Simulation summary

gas-phase reaction CHCCHCHCCH → CHCCHCHCC + H by a collision-limit estimate on PBE0-D3(BJ) with Lindemann falloff (remark: not checked against measurements) => lg(k_upper / s⁻¹) at 300 °C, 100 Pa of N2 -30.0